Computed values

Task: estimate the DFT-PBEsol result for tetragonal SnAl<sub>7</sub> in P4/mmm, No. 123 (with the lattice vectors of GaAl<sub>7</sub>).
Answer: bulk modulus K 102 GPa

Q: What does DFT-PBEsol give for trigonal Li<sub>2</sub>InScO<sub>4</sub> in P-3m1, No. 164?
A: The calculated direct gap E<sub>g</sub>,dir is 2.374 eV.

Task: estimate the hybrid DFT (HSE06) result for a nanosheet of Ti<sub>2</sub>N<sub>2</sub>FBr (biaxial in-plane strain ε = +1.5%).
Answer: calculated direct gap E<sub>g</sub>,dir 1.576 eV

Task: estimate the DFT-PBEsol result for hexagonal Co<sub>6</sub>PtNi in P-6m2, No. 187 (uniaxially strained by +1% along [11-20]).
Answer: volume 11.1 A^3/atom

Task: estimate the DFT (LDA) result for tetragonal Cu<sub>2</sub>TiPd in P4/mmm, No. 123.
Answer: magnetic moment per atom 0.06 μB/atom

Task: estimate the DFT-PBEsol result for In3Ga2AlP6 in C2.
Answer: conduction-band effective mass 0.11 m0

Q: What does r²SCAN+rVV10 give for hexagonal Mo<sub>3</sub>SnSe<sub>8</sub> in P-6m2, No. 187?
A: The calculated bandgap energy is 0.00 eV.

Task: estimate the DFT (r2SCAN) result for tetragonal Co<sub>3</sub>PtNiSi<sub>5</sub> in P4mm, No. 99.
Answer: magnetic moment per atom 0.26 μB/atom

Q: What does DFT-PBEsol give for hexagonal Ba<sub>3</sub>SnTa<sub>2</sub>O<sub>9</sub> in P6<sub>3</sub>/mmc, No. 194?
A: The hole effective mass (harmonic mean over directions) is 0.845 m0.

Q: What does DFT (LDA) give for cubic Au<sub>8</sub>S in F-43m, No. 216 (under 2 GPa)?
A: The density of states N(E) averaged over approximately E<sub>F</sub> ± 0.2 eV is 0.144 states/eV per atom.

Task: estimate the SevenNet-0 (machine-learned potential) result for Mo4AlCP2 in P-3m1.
Answer: polycrystalline shear modulus in the Voigt-Reuss-Hill approximation 48.44 GPa, VRH Young's modulus 134.6 GPa, elastic modulus C<sub>11</sub> 253.9 GPa, elastic modulus C<sub>12</sub> 172.0 GPa, elastic modulus C<sub>13</sub> 167.0 GPa and elastic modulus C<sub>33</sub> 316.7 GPa

Q: What does DFT (r2SCAN) give for orthorhombic SnSi<sub>2</sub>C<sub>3</sub> in Imm2, No. 44?
A: The average electronic part of the relative permittivity is 7.480 and the directionally averaged long-wavelength refractive index is 2.735.